Formula, System, Theory, Remark, Result
V_O+NH defect near the interface of monoclinic-phase HfO2(001) on amorphous SiO2, "in the amorphous SiO2, 6.2 Å away from interface 1", hybrid DFT (HSE06), one site in one model; includes a wider rearrangement of the stack; not checked against measurements, "passivation reaction energy (negative if exothermic) exchanging atoms with N2 molecules and H2 molecules (Fermi level at mid-gap of monoclinic HfO2) -0.48 eV; passivation reaction energy (negative if exothermic) from NH3, releasing H2 (Fermi level at mid-gap of monoclinic HfO2) 0.63 eV"
Si dangling bond (backed by three O) with added NH2 near the interface of SiO2 on Si0.5Ge0.5(001) strained to Si, "in the amorphous SiO2, 3.2 Å away from interface 2", hybrid DFT (HSE06), "one site in one model; the site was built around H, so may be tight; a lower structure may be missing; its depth differs with its charge; not checked against measurements", "passivation reaction energy (negative if exothermic) exchanging atoms with N2 molecules and H2 molecules at a Fermi level at mid-gap of Si0.5Ge0.5 -3.50 eV; NH3-based passivation reaction energy with 1/2 H2 by-product (negative if exothermic), Fermi energy at mid-gap of Si0.5Ge0.5 -2.39 eV"
NH-decorated O vacancy near the interface of orthorhombic Hf0.5Zr0.5O2(100) on an amorphous Al2O3 layer, "in the amorphous Al2O3, 0.7 Å away from interface 1", hybrid DFT (HSE06), one site in one model; a lower structure may be missing; not checked against measurements, "passivation reaction energy (negative if exothermic) exchanging atoms with N2 molecules and H2 molecules (Fermi level at mid-gap of orthorhombic Hf0.5Zr0.5O2) 0.83 eV; passivation reaction energy (negative if exothermic) from NH3, releasing H2 (Fermi level at mid-gap of orthorhombic Hf0.5Zr0.5O2) 1.94 eV"